First-principles data

| Crystal | System | Theory | ⟨d_NN⟩ [Å] | d_min(Mo–first shell) [Å] | Maximum first-shell Mo–neighbour separation r_max [Å] |
|---|---|---|---|---|---|
| 3R-molybdenum(IV) sulfide | under +3% shear between [1-100] and [0001] | HSE06+D3 | 2.380 | 2.379 | 2.383 |